Computed values

When one impact of a neutral 5 eV Cl atom on fluorinated monoclinic HfO2(-111) at a coverage of 18.3 F nm⁻² (incident along the normal, aimed at a point 0.1 Å from the highest Hf atom, on a line that passes 0.54 Å from F 1.8 Å above the top and 0.10 Å from Hf at the top, slab at 0 K) is calculated with r2SCAN molecular dynamics (remark: the total energy wasn't well conserved; the error in the total energy is over a tenth of the energy lost; one trajectory, not a mean), the kinetic energy of the atoms that stay (at the run's end, after 637 fs) is 1.27 eV, the gain in potential energy (at the run's end, after 637 fs) is 1.12 eV and the energy carried off by the damping that stands for the surrounding solid (at the run's end, after 637 fs) is 2.73 eV.
When CH3 on γ-TiAl(110), Al-terminated, precovered with Cl (8.8 nm⁻²) (1.37 nm² cell) is calculated with RPBE//rev-vdW-DF2 (remark: the same calculation in rev-vdW-DF2 missed its lab check on clean surfaces; the surface itself rearranges; the layer has a lower arrangement that the search missed; the search may have missed a lower arrangement of the layer; may include a further rebuilding of the surface; the layer is metastable), the adsorption energy (negative if bound) is -1.84 eV.